r²SCAN with semicore states predicts that an O atom (bonded to 2 In and 2 Ga at 1.87 to 2.38 Å) in glassy InGaZnO4 (quenched sample no. 3, free of defects) (remark: such values missed their lab check; a learned potential made the glass) has a quadrupole coupling C_Q of ¹⁷O of -1.78 MHz.